DFT results

PBE predicts that Sb substituting for Ge in Zn2SnGeO6 (space group R3) (1 in 4) has a lattice constant a of 5.263 Å, a lattice constant c of 13.96 Å, a mean distance from the doped site to its 6 nearest neighbours of 2.033 Å and a change in volume per atom of 3.347 %. PBE predicts that a neutral Sn monovacancy (next to 6 Te) in Sn3SeTe2 (space group P-3m1, No. 164) (24-site supercell, all Δμ = 0 relative to the elemental phases) (remark: doubtful: it includes the strain energy of another functional's geometry) has a formation energy of 0.28 eV. r²SCAN predicts that the (11-20) surface of Ge3SSeTe (space group P3m1) (5.9 Å film) has a surface energy of 0.31 J/m². PBEsol gives a neutral Ge monovacancy in Heusler FeCo2Ge (calculated in a cell of 32 atoms) (remark: doubtful) a density of states within about 0.4 eV of the Fermi level of 0.581 states/eV per atom and a spin polarisation near the Fermi level of -22.06 %. PET-OMAD-S (machine-learned potential) predicts that CdZn4S5 (space group I-4m2, No. 119) (remark: without LO-TO splitting) has a highest zone-center phonon of 328 cm⁻¹. rev-vdW-DF2 predicts that a nanosheet of chromium oxybromide (CrOBr) has an electron affinity of 4.85 eV. PBE predicts that the (010) surface of PtPdGeSi (space group Pmc21) (12.3 Å film) has a surface energy of 1.63 J/m². PBE+D3(BJ) gives a nanosheet of vanadium disulfide (VS2) (space group P63/mmc, No. 194) (number of layers: 1) a work function of 5.90 eV. BLYP predicts that a neutral Si monovacancy (site 1 of 2) in Mg4SnGeSi2N8 (space group P1, No. 1) (calculated in a cell of 32 atoms) has a net spin moment of the cell of 2 μB and a largest spin moment on one atom of 0.519 μB. LDA gives a W-on-Nb substitution in D019 NbCo3 (substituted fraction x = 1/6) (remark: doubtful: it includes the strain energy of another functional's geometry) a substitution energy of 0.19 eV. PBEsol predicts that YTaW4 (space group F-43m) has a formation energy of 0.10 eV per atom. SevenNet-l3i5 (machine-learned potential) gives ZnCdMn4S8 (space group F-43m) a volume of 17.5 Å³ per atom. r2SCAN+D3(BJ) gives AgInSn (space group P3m1, No. 156) a calculated band gap of 0.00 eV. r²SCAN predicts that a neutral Zr vacancy in ZrTa5C6 (space group P-3m1) (48-atom cell) (remark: doubtful) has a density of states within about 0.4 eV of the Fermi level of 0.252 states/eV per atom. PBEsol gives SnGeSSe (space group Pmc21, No. 26) a volume of 22.6 Å³ per atom. PBE gives the (001) surface plane of Ti2CrSi6 (space group C222, No. 21) (19.3 Å thick layer) (remark: doubtful) a work function of 3.59 eV.